When Ba$_2$SrTi$_3$O$_9$ (#8) is calculated with r2SCAN (remark: doubtful), the hole effective mass (harmonic mean over directions) is 1.218 m0. We ran WC+SOC on a free-standing 2D crystal of ZrSSe (-1.6% biaxial strain in its plane) (remark: doubtful: the gap is so narrow that the bands may be inverted) and found that its hole effective mass (harmonic mean over directions) is 0.170 m0. We ran PBEsol on aluminium nitride (+1% uniaxial strain along [0001]) and found that its hole effective mass (harmonic mean over directions) is 0.640 m0, its elastic strain energy is 1.007 meV per atom and its longitudinal stress in uniaxial tension (+) or compression (−) is 3.079 GPa. When Zn$_6$S$_5$Se (#156) is calculated with PW91, the hole effective mass (harmonic mean over directions) is 0.445 m0. When InGa$_3$N$_4$ (#38) (-1.5% biaxial strain in the (010) plane) is calculated with GLLB-SC, the hole effective mass (harmonic mean over directions) is 0.366 m0. When Ba$_2$CaHf$_3$O$_9$ (#65) is calculated with r2SCAN (remark: doubtful), the hole effective mass (harmonic mean over directions) is 1.297 m0. When lead zirconate titanate 50/50 (#25) is calculated with vdW-DF (remark: doubtful), the hole effective mass (harmonic mean over directions) is 0.619 m0. We ran r2SCAN on Cd$_7$Se$_2$Te$_5$ (#160) and found that its hole effective mass (harmonic mean over directions) is 0.244 m0.